Calculated properties

Bi16Mg7O48Tl (Fmmm, orthorhombic), (1 0 0) surface | r2SCAN meta-GGA | E_surf: 1.0 J/m2
Al2Ca3O6 (R-3, rhombohedral), (10-11) surface | r2SCAN meta-GGA (remark: perhaps lowered by a distortion) | E_surf: 1.2 J/m2
NSiTi3 (Cmcm, orthorhombic), (1 3 1) surface | r²SCAN+rVV10 | E_surf: 2.5 J/m2
Ga2Ni5Zn (Cmmm, orthorhombic), (2 2 1) surface, no spin | r2SCAN meta-GGA | E_surf: 1.8 J/m2
CoFe6Ge (R3m, rhombohedral), (0001) surface | r2SCAN meta-GGA | E_surf: 2.1 J/m2
ordered Ge0.125Si0.875 (P-43m, cubic), (1 0 0) surface | r2SCAN meta-GGA | E_surf: 1.6 J/m2
CsCl-type RuSi (Pm-3m), (110) surface | DFT (PBEsol) | E_surf: 1.9 J/m2
Y5Te4Se (I4/m), (001) surface | r²SCAN+rVV10 | E_surf: 0.6 J/m2